Simulation summary

- antiperovskite Fe3SnC(310) surface: r²SCAN E_surf 1.49 J m-2
- Li2BeCl4 in Pnma, (121) surface: r²SCAN E_surf 0.21 J m-2
- intermetallic Na13Pb2(-211) surface in No. 2: r²SCAN E_surf 0.27 J m-2
- Ti5Te8 (titanium telluride) in No. 12, (11-1) face: r²SCAN E_surf 0.27 J m-2